First-principles data

1. Al₂Ca₃Se₆ (R3, #146): LDA hole mass (harmonic mean over directions) 2.002 m_e
2. AlIn₅N₃P₃ (P3m1, #156): TM energy of formation -0.06 eV/atom
3. ordered Mg₀.₄Hg₀.₂Zn₀.₄Se (I4̄m2, #119): PET-MAD-S 1.6+D3(BJ) (machine-learned potential) volume 25.0 Å³/atom
4. MgSi₄ (I4/m, #87): LDA volume 15.4 Å³/atom